Simulation summary

Calculations on Mg1 Se2 Te2 Zn3 (Cm) with LDA yield a hole effective mass m$_h$* harmonically averaged over directions of 0.251 mₑ.
With LAK, we obtain for Cl2 Pt1 S2 (C2/m) (remark: doubtful) a hole effective mass m$_h$* harmonically averaged over directions of 0.568 mₑ.